Simulation summary

At the GGA-PBE level, δ-TiH2 ((001) in-plane biaxial strain of +1%) shows an average DOS within approximately ±0.2 eV of the Fermi level of 0.540 states/eV per atom, a ⟨vF⟩ of 2.045 10⁵ m/s, an intraband plasma frequency ωp (isotropic average) of 2.913 eV, an intraband plasma frequency ωp (E ∥ ab) of 2.938 eV, an ωp ∥ c of 2.863 eV and a direction-averaged resistivity scaling figure of merit (ρ0λ) of 12.67 10⁻¹⁶ Ω m².
According to r2SCAN meta-GGA, AlAg [P3m1] has an average DOS within approximately ±0.2 eV of the Fermi level of 0.247 states/eV per atom, a ⟨vF⟩ of 8.398 10⁵ m/s, an intraband plasma frequency ωp (isotropic average) of 6.625 eV, an intraband plasma frequency ωp (E ∥ ab) of 6.811 eV, an ωp ∥ c of 6.237 eV and a direction-averaged resistivity scaling figure of merit (ρ0λ) of 12.29 10⁻¹⁶ Ω m².
According to r2SCAN meta-GGA, ZrTaGe2 [R-3m] has an average DOS within approximately ±0.2 eV of the Fermi level of 0.503 states/eV per atom, a ⟨vF⟩ of 4.730 10⁵ m/s, a GH of 66.97 GPa, a polycrystalline Young's modulus (Hill) of 172.9 GPa, an elastic constant C11 of 224.6 GPa and an elastic constant C12 of 76.52 GPa.
According to AM05, YGa2 [P6/mmm] ((0001) in-plane biaxial strain of +2.4%) has an average DOS within approximately ±0.2 eV of the Fermi level of 0.470 states/eV per atom, a ⟨vF⟩ of 6.050 10⁵ m/s, a strain energy per atom of 5.731 meV/atom and a mean in-plane normal stress in the tension-positive convention of 0.774 GPa.
At the GGA-PBE level, B2 HfRu [Pm-3m] shows an average DOS within approximately ±0.2 eV of the Fermi level of 0.230 states/eV per atom, a ⟨vF⟩ of 6.894 10⁵ m/s, a GH of 97.96 GPa, a polycrystalline Young's modulus (Hill) of 252.2 GPa, an elastic constant C11 of 374.7 GPa and an elastic constant C12 of 108.5 GPa.
According to r2SCAN meta-GGA, TiWCo6 [P-6m2] has an average DOS within approximately ±0.2 eV of the Fermi level of 0.776 states/eV per atom, a GH of 144.2 GPa, a polycrystalline Young's modulus (Hill) of 368.2 GPa, an elastic constant C11 of 476.8 GPa, an elastic constant C12 of 190.2 GPa and an elastic constant C13 of 150.4 GPa.
At the r2SCAN meta-GGA level, LaAlGe [I41md] (at 0.5 GPa) (remark: doubtful) shows an average DOS within approximately ±0.2 eV of the Fermi level of 0.184 states/eV per atom.
According to GGA-PBEsol, B2 YZn (uniaxially strained by -1.5% along [001]) has an average DOS within approximately ±0.2 eV of the Fermi level of 1.154 states/eV per atom, a ⟨vF⟩ of 2.846 10⁵ m/s, an intraband plasma frequency ωp (isotropic average) of 4.050 eV, an intraband plasma frequency ωp (E ∥ ab) of 4.137 eV, an ωp ∥ c of 3.871 eV and a direction-averaged resistivity scaling figure of merit (ρ0λ) of 10.27 10⁻¹⁶ Ω m².
According to RPBE, IrPtSi2 [P4/mmm] has an average DOS within approximately ±0.2 eV of the Fermi level of 0.663 states/eV per atom and a ⟨vF⟩ of 5.574 10⁵ m/s.
At the GGA-PBEsol level, CaNi2P2 [I4/mmm] shows an average DOS within approximately ±0.2 eV of the Fermi level of 0.427 states/eV per atom, an intraband plasma frequency ωp (isotropic average) of 4.680 eV, an intraband plasma frequency ωp (E ∥ ab) of 4.305 eV, an ωp ∥ c of 5.351 eV, a direction-averaged resistivity scaling figure of merit (ρ0λ) of 12.13 10⁻¹⁶ Ω m² and a ρ0λ within the basal plane of 13.71 10⁻¹⁶ Ω m².
According to GGA-PBEsol, fcc La [Fm-3m] (+1% biaxial strain in the (001) plane) has an average DOS within approximately ±0.2 eV of the Fermi level of 1.805 states/eV per atom, a ⟨vF⟩ of 4.567 10⁵ m/s, an intraband plasma frequency ωp (isotropic average) of 5.993 eV, an intraband plasma frequency ωp (E ∥ ab) of 5.978 eV, an ωp ∥ c of 6.021 eV and a direction-averaged resistivity scaling figure of merit (ρ0λ) of 6.961 10⁻¹⁶ Ω m².
At the GGA-PBE level, Ni3Sn-type La3Al [P63/mmc] shows an average DOS within approximately ±0.2 eV of the Fermi level of 1.131 states/eV per atom.
Measurements on Be2B (Fm-3m) find a shear modulus of 123 GPa (ceramic, ultrasonic velocity). At the GGA-PBEsol level, antifluorite Be2B shows an average DOS within approximately ±0.2 eV of the Fermi level of 0.247 states/eV per atom, a ⟨vF⟩ of 9.641 10⁵ m/s, a GH of 114.3 GPa, a polycrystalline Young's modulus (Hill) of 273.0 GPa, an elastic constant C11 of 270.2 GPa and an elastic constant C12 of 88.18 GPa.
According to GGA-PBEsol, Hf2Au [I4/mmm] (+0.8% biaxial strain in the (001) plane) has an average DOS within approximately ±0.2 eV of the Fermi level of 0.372 states/eV per atom, a ⟨vF⟩ of 4.718 10⁵ m/s, an intraband plasma frequency ωp (isotropic average) of 3.669 eV, an intraband plasma frequency ωp (E ∥ ab) of 3.793 eV, an ωp ∥ c of 3.407 eV and a direction-averaged resistivity scaling figure of merit (ρ0λ) of 19.88 10⁻¹⁶ Ω m².
At the GGA-PBEsol level, VZn3 [Pm-3m] (at 4 GPa) shows an average DOS within approximately ±0.2 eV of the Fermi level of 0.461 states/eV per atom, a ⟨vF⟩ of 3.810 10⁵ m/s, a GH of 81.93 GPa, a polycrystalline Young's modulus (Hill) of 208.7 GPa, an elastic constant C11 of 225.8 GPa and an elastic constant C12 of 117.8 GPa.
According to GGA-PBE, Nb2SiAs [P63/mmc] has an average DOS within approximately ±0.2 eV of the Fermi level of 0.417 states/eV per atom.
According to GGA-PBEsol, Ni3Pd [P63/mmc] has an average DOS within approximately ±0.2 eV of the Fermi level of 1.923 states/eV per atom, a spin polarization P close to the Fermi level of -82.71 %, a GH of 69.92 GPa, a polycrystalline Young's modulus (Hill) of 189.5 GPa, an elastic constant C11 of 327.4 GPa and an elastic constant C12 of 171.0 GPa.
At the GGA-PBEsol level, γ-ZrH [P42/mmc] shows an average DOS within approximately ±0.2 eV of the Fermi level of 0.547 states/eV per atom, a ⟨vF⟩ of 3.164 10⁵ m/s, an intraband plasma frequency ωp (isotropic average) of 4.127 eV, an intraband plasma frequency ωp (E ∥ ab) of 3.463 eV, an ωp ∥ c of 5.206 eV and a direction-averaged resistivity scaling figure of merit (ρ0λ) of 12.26 10⁻¹⁶ Ω m².
At the r2SCAN meta-GGA level, TaNbMo2 [P2/m] shows an average DOS within approximately ±0.2 eV of the Fermi level of 0.661 states/eV per atom, a ⟨vF⟩ of 6.174 10⁵ m/s, a GH of 75.40 GPa, a polycrystalline Young's modulus (Hill) of 203.9 GPa, an intraband plasma frequency ωp (isotropic average) of 7.667 eV and a direction-averaged resistivity scaling figure of merit (ρ0λ) of 6.938 10⁻¹⁶ Ω m².
According to r2SCAN meta-GGA, hexagonal close-packed Re ((0001) in-plane biaxial strain of -2.4%) has an average DOS within approximately ±0.2 eV of the Fermi level of 0.698 states/eV per atom, a ⟨vF⟩ of 6.035 10⁵ m/s, a strain energy per atom of 47.21 meV/atom and a mean in-plane normal stress in the tension-positive convention of -22.12 GPa.
In experiments on CoAl (Pm-3m), the Young's modulus is 294 GPa (B2). At the GGA-PBE level, CsCl-type CoAl shows an average DOS within approximately ±0.2 eV of the Fermi level of 0.441 states/eV per atom, a ⟨vF⟩ of 3.128 10⁵ m/s, a GH of 109.3 GPa, a polycrystalline Young's modulus (Hill) of 272.5 GPa, an elastic constant C11 of 279.4 GPa and an elastic constant C12 of 129.5 GPa.
At the GGA-PBE level, InGaTe2 [P4/mmm] (remark: doubtful) shows an average DOS within approximately ±0.2 eV of the Fermi level of 0.482 states/eV per atom and a ⟨vF⟩ of 7.655 10⁵ m/s.
According to DFT-LDA, Pt5AlP [P4/mmm] has an average DOS within approximately ±0.2 eV of the Fermi level of 0.136 states/eV per atom.
At the GGA-PBEsol level, RuCoGa2 [P4/mmm] shows an average DOS within approximately ±0.2 eV of the Fermi level of 0.587 states/eV per atom, a ⟨vF⟩ of 3.565 10⁵ m/s, a GH of 97.95 GPa, a polycrystalline Young's modulus (Hill) of 254.7 GPa, an elastic constant C11 of 306.1 GPa and an elastic constant C12 of 161.5 GPa.
At the GGA-PBEsol level, CdZn2Sb2 [P-3m1] shows an average DOS within approximately ±0.2 eV of the Fermi level of 0.262 states/eV per atom, an intraband plasma frequency ωp (isotropic average) of 4.789 eV, an intraband plasma frequency ωp (E ∥ ab) of 4.994 eV, an ωp ∥ c of 4.349 eV, a direction-averaged resistivity scaling figure of merit (ρ0λ) of 20.04 10⁻¹⁶ Ω m² and a ρ0λ within the basal plane of 18.46 10⁻¹⁶ Ω m².
At the GGA-PBEsol level, HfWRuC [P-6m2] (in the HfWAlC lattice) shows an average DOS within approximately ±0.2 eV of the Fermi level of 0.522 states/eV per atom.
According to GGA-PBE, A15 V3Si has an average DOS within approximately ±0.2 eV of the Fermi level of 1.499 states/eV per atom.
At the r2SCAN meta-GGA level, MoTiN2 [P-6m2] shows an average DOS within approximately ±0.2 eV of the Fermi level of 0.552 states/eV per atom, a ⟨vF⟩ of 2.475 10⁵ m/s, an intraband plasma frequency ωp (isotropic average) of 3.426 eV, an intraband plasma frequency ωp (E ∥ ab) of 3.664 eV, an ωp ∥ c of 2.892 eV and a direction-averaged resistivity scaling figure of merit (ρ0λ) of 11.60 10⁻¹⁶ Ω m².
According to GGA-PBE, rock salt ScSb has an average DOS within approximately ±0.2 eV of the Fermi level of 0.182 states/eV per atom, a ⟨vF⟩ of 6.661 10⁵ m/s, an intraband plasma frequency ωp (isotropic average) of 2.857 eV and a direction-averaged resistivity scaling figure of merit (ρ0λ) of 40.88 10⁻¹⁶ Ω m².
According to PW91, cubic ScN (uniaxially strained by +0.8% along [110]) has an average DOS within approximately ±0.2 eV of the Fermi level of 0.020 states/eV per atom, a strain energy per atom of 0.763 meV/atom and a uniaxial stress (tension positive) of 2.963 GPa.
At the GGA-PBE level, L10 PtZn shows an average DOS within approximately ±0.2 eV of the Fermi level of 0.228 states/eV per atom, a ⟨vF⟩ of 11.07 10⁵ m/s, an intraband plasma frequency ωp (isotropic average) of 7.267 eV, an intraband plasma frequency ωp (E ∥ ab) of 6.548 eV, an ωp ∥ c of 8.524 eV and a direction-averaged resistivity scaling figure of merit (ρ0λ) of 10.91 10⁻¹⁶ Ω m².
According to vdW-DF-C09, A15 Zr3Au [Pm-3n] has an average DOS within approximately ±0.2 eV of the Fermi level of 1.101 states/eV per atom.